With r2SCAN+rVV10, we obtain for a free-standing ZrO$_{2}$ slab (parent phase: antipolar orthorhombic Pbca, orientation: (010), cation layers: 6) (hkl for a 10.1 × 5.3 × 5.1 Å cell, ε$_{biax}$ = +3%, bare) (remark: not checked against measurements) a longitudinal in-plane stress along the cell's 5.24 Å side in an equally strained bulk crystal (tension taken as positive) of 12.18 GPa, a bulk in-plane stress normal to the 5.24 Å cell axis at the film's strain (negative if compressive) of 11.42 GPa and an absolute value of the bulk shear stress τ$_{xy}$ at the film's strain (x along the 5.24 Å lattice vector, z along the film normal) of 0.00 GPa.
Calculations on the gas-phase reaction HfCl3(NHMe) → HfCl3 + NHMe with PBE0-D3(BJ) (remark: not checked against measurements) yield a DH_298 (bond dissociation enthalpy) of 408.8 kJ mol⁻¹ and an entropy of reaction at 298 K and 1 bar of 165 J/(mol K).
With ωB97M-V/SMD//B3LYP-D4 with 12 explicit outer waters and a learned potential's vibrations, we obtain for the aqueous conversion of [MoO2(C2H5O2)(OH)(H2O)] (octahedral, singlet, ligand bound by 1 alcohol O and 1 alcohol OH, protonated at coordinated alcohol O) to [MoO2(C2H6O2)(OH)2] (trigonal bipyramidal, singlet, ligand bound by 1 alcohol OH, protonated at alcohol O and coordinated alcohol O) (balanced by liquid water; ligand, in any protonation state: ethylene glycol) (remark: not checked against measurements; unsure by about 10 kJ/mol) a Gibbs energy change under standard-state conditions at 25 °C of 29.0 kJ mol⁻¹.
Calculations on a pair of neutral Cu and Re atoms in vacuum (lowest electronic state found, classical scattering, repulsive part of the potential, Re projectile on a stationary Cu target, lab-frame energy) with scalar-relativistic r2SCAN (remark: not checked against measurements) yield a nuclear stopping cross section per target atom at a projectile energy of 393 eV of 626 eV Å², a nuclear stopping cross section per target atom at a projectile energy of 1179 eV of 1220 eV Å², a nuclear stopping cross section per target atom at a projectile energy of 3930 eV of 2370 eV Å² and a nuclear stopping cross section per target atom at a projectile energy of 11791 eV of 4030 eV Å².
Calculations on the reaction I* + H* → HI(g) (recombinative desorption) at two neighbouring top atoms (Si-I and Si-H) on otherwise H-covered Si(111) (1.15 nm² cell) with r2SCAN+rVV10 yield a ΔE$_{ZPE}$ of the reaction, with the products at infinite separation of -0.10 eV.
With r2SCAN + a Boltzmann size-effect model, we obtain for Al$_{4}$Ca (I4/mmm) (single-crystalline, (100) top surface, in-plane current with I ⟂ [010], specularity parameter p = 0 at all surfaces) (remark: not checked against measurements; its bulk resistivity comes from a calculation that missed its lab check) a ρ$_{film}$ (5 nm, 295 K) of 96.1 micro-ohm cm, a ρ$_{film}$ (10 nm, 295 K) of 72.5 micro-ohm cm and a ρ$_{film}$ (20 nm, 295 K) of 60.0 micro-ohm cm.
With HSE06+rVV10 on r2SCAN+rVV10 geometries, we obtain for Cr adatom on free-standing 1L 1H-WS$_{2}$ with a V_W + 3V_S defect complex of adjacent sites, cut from the upper face (adsorbed from above, 77-atom sheet supercell) a top filled electronic level, measured from the vacuum level on the side where the atom sits of -5.91 eV and an E$_{LUMO}$ vs. vacuum level on the side with the atom of -5.28 eV.
Calculations on the gas-phase reaction LaCl2(SH) → LaCl2 + SH with CCSD(T)//PBE0-D3(BJ) (remark: not checked against measurements) yield a DH_298 (bond dissociation enthalpy) of 384.4 kJ mol⁻¹.
Calculations on O⁻ production by DEA to gas-phase WO$_{2}$F with WOF as the neutral fragment with B2GP-PLYP-D3(BJ)//ωB97X-D3(BJ) (remark: not checked against measurements) yield a thermodynamic threshold (T = 0 K) of 5.95 eV.
With LAK on r2SCAN geometries, we obtain for an In atom (bonded to 6 O at 2.06 to 2.58 Å) in amorphous In-Zn oxide (In:Zn = 1:1) (defect-free, quenched sample 3) (remark: such values missed their lab check, which had only other elements; a learned potential made the glass; the sign means little, as η is near 1) a C_Q (e²qQ/h) of ¹¹⁵In of 264 MHz.
Calculations on the reaction O-H* + Ru(chd)(CO)3 → O-Ru(CO)3(chd·H)* (Ru(chd)(CO)3 = tricarbonyl(1,3-cyclohexadiene)ruthenium) at a full inhibitor layer of butylphosphonic acid (bound by BuPO3H2 + OH* → PC4H10O3* + H2O; 3.4 per nm²), less one molecule per cell, on amorphous SiO$_{2}$ with 4.1×10¹⁴ OH/cm² (in-plane cell area 1.45 nm²) with optB88-vdW//r2SCAN+rVV10 (remark: not checked against measurements; one patch of a glass that a learned potential made; the slab has a lower form) yield a transition-state level, with the zero of energy at the separated reactants of 1.48 eV, a transition-state energy relative to the adsorbed state of 2.59 eV, a TS energy on the inhibited surface relative to that on the uninhibited surface, each at its best site of 1.83 eV and a final-state energy with products adsorbed, relative to reactants at infinite separation of 0.25 eV.
With HSE06 on r2SCAN+rVV10 geometries, we obtain for wurtzite ZnO with Mg on 33.3% of the cation sites ((0001) film at 0% biaxial strain, one quasi-random Zn32Mg16O48 cell, lowest unconstrained path found for polarization reversal in 48 formula units) a computed energy band gap (at the transition state) of 3.33 eV.
With r2SCAN+rVV10 on rescaled r2SCAN geometries, we obtain for He bound to the N vacancy in tantalum nitride (TaN) (P$\bar{6}$m2) (He next to 2 N and 4 Ta, including the vacancy's formation, He taken from He gas, removed N referred to the pure element) (remark: not checked against measurements) a solution energy without ZPE correction of 8.91 eV and a solution energy including r2SCAN zero-point energy of 9.01 eV.
With r2SCAN+rVV10//rev-vdW-DF2, we obtain for the CH$_{3}$CH$_{2}$CH$_{2}$CH$_{2}$/Ir(211) adsorption system (remark: the same calculation in rev-vdW-DF2 missed its lab check) a formation energy relative to CH$_{4}$(g) and H$_{2}$(g) of 1.42 eV.
Calculations on Rh on Si's site in MoSi2 (I4/mmm) with r2SCAN + defect scattering theory (remark: not checked against measurements; only the initial slope, as a whole at.% may add far less; may not be converged with the cell's size) yield an isotropic average of the dilute-limit defect resistivity per at.% of 294 μΩ cm per at.%, an a-axis residual resistivity per atomic percent in the dilute limit of 347 μΩ cm per at.% and a Δρ$_{0}$,c per at.% in the dilute limit of 188 μΩ cm per at.%.
Calculations on a Cl atom (bonded to 3 Mo of the surface) of the adsorbed product of the step TiCl4 → TiCl3* + Cl* on Mo(110)-(2×1)-O (θ = 1/2, 3-fold hollow sites) (adsorption density 0.89 nm⁻²) with RPBE ΔSCF on r2SCAN+rVV10 geometries (remark: its lab check passed, but had no case like this; the product may have lower forms) yield a Cl 2p3/2 BE (vs. E$_{F}$, one-point calibration to experiment) of 198.88 eV.
With r2SCAN meta-GGA, we obtain for vacancy-mediated migration of Mo in osmium (Os) (P6$_{3}$/mmc) (substituting for Os, as a complex with a vacant Os site) (remark: not checked against measurements) a migration energy in the (001) plane of 3.23 eV, an upper bound on the migration barrier for three-dimensional diffusion of 3.37 eV and an E$_{b}$(solute–vacancy), with E$_{b}$ > 0 for attraction of 0.02 eV.
With r2SCAN + SOC + Boltzmann transport with a constant mean free path, we obtain for AsPd$_{5}$Tl (P4/mmm) (crystal structure from r2SCAN) (remark: the same calculation in r2SCAN missed its lab check) an effective carrier density derived from the magnitude of the averaged Hall coefficient at 295 K of 2.74 ×10²² cm⁻³ and a ratio of Hall mobility to mean free path (in nm) at 295 K of 0.672 cm2/V·s.
Calculations on CH$_{3}$CH$_{2}$NHCH$_{3}$* -> CH$_{3}$CHNHCH$_{3}$* + H* on δ-Ni$_{2}$Si(100) with Ni termination, in the b < a < c setting with rev-vdW-DF2 (remark: this method missed its lab check) yield a barrier height from the adsorbed reactant to the transition state of 1.09 eV and an apparent activation barrier, referenced to the gas-phase reactant of -0.47 eV.
Calculations on a Mo interstitial (Mo$_{\mathrm{i}}$) in wurtzite indium nitride with r2SCAN with HSE06 band edges (remark: an unsure finite-size correction; a lower state may be missing; the guest may have taken a host atom's site; this method missed its lab check on levels) yield a ZPL for capture of a valence-band hole (initial charge state +5) of 0.25 eV, a Franck-Condon shift d$_{FC}$ for capture of a hole by a center of charge +5 of 0.90 eV, a ⟨ħω⟩ (h⁺ capture, initial q = +5) of 85 meV, a lower bound on the Huang–Rhys factor S for hole capture in charge state +5 of 10.6 and a classical nonradiative hole-trapping barrier (defect charge +5 before capture) of 0.12 eV.
Calculations on an O atom (bonded to 2 Si at 1.61 to 1.64 Å with an angle of 139°; 3.5 Å from the defect's centre; 0.8 Å into the amorphous SiO2 from the Si0.75Ge0.25/SiO2 interface at the channel's lower face) at a Si dangling bond (backed by two Ge and one Si) (charge 0; spin moment 1 μB; 0.6 Å into the Si0.75Ge0.25 from the Si0.75Ge0.25/SiO2 interface at the channel's lower face) in a stack of HfO2/SiO2 on Si0.75Ge0.25(001) strained to Si with r2SCAN ΔSCF on HSE06 geometries (remark: atoms' shifts narrowly missed their lab check; one small model of the interface; the alloy is an ordered stand-in; the mean of any spin-split line) yield an O 1s CLS vs. the average BE in the interior of the defect-free a-SiO$_{2}$ layer atop the channel of -0.80 eV.
With ωB97M-V/SMD//B3LYP-D4 with 12 explicit outer waters, we obtain for the reaction [NbO(OH)3(H2O)2] + NH3 ⇌ [NbO(NH3)(OH)3(H2O)] + H2O in aqueous solution (remark: not checked against measurements, and ωB97M-V/SMD's mean absolute error on binding constants is 1.8 log units) a log K at 25 °C of 3.0 and a standard-state reaction Gibbs free energy (25 °C) of -17.1 kJ mol⁻¹.
With scalar-relativistic r2SCAN, we obtain for a pair of neutral Li and Ca atoms in vacuum (lowest-energy electronic solution found, interaction potential in units of the bare nucleus–nucleus Coulomb energy) (remark: not checked against measurements) a screening function at an interatomic distance of 0.3 Å of 0.233, a screening function at an interatomic distance of 0.35 Å of 0.190, a screening function at an interatomic distance of 0.4 Å of 0.156, a screening function at an interatomic distance of 0.45 Å of 0.130, a screening function at an interatomic distance of 0.5 Å of 0.110 and a screening function at an interatomic distance of 0.6 Å of 0.0821.
Calculations on polar orthorhombic (Pca21) ZrO2 with La on 6.25% of the cation sites, compensating vacancies on 1.56% of the O sites and uncompensated vacancies on 1.56% of the O sites (stress-free, one quasi-random Zr30La2O62 cell, uniform polarization reversal with the polar and spacer layers swapping roles) with DFT (PBEsol) (remark: not checked against measurements) yield a polarization switching barrier of 42.8 meV per formula unit, an E$_{reversed}$ − E$_{initial}$ (dopants fixed in place) of 30.6 meV per formula unit and a ½ΔP on switching, c-axis component of 46.4 μC/cm2.